CCHC adsorbed on Rh(111) already carrying 4.0 N adatoms per square nanometre, slab cell with a surface area of 1.01 nm²
functional: rev-vdW-DF2
minimum bond length from adsorbed-species carbon to surface rhodium: 1.94 Å
longest C-C bond length in the adsorbate: 1.45 Å
C–H bond length in the adsorbate: 1.09 Å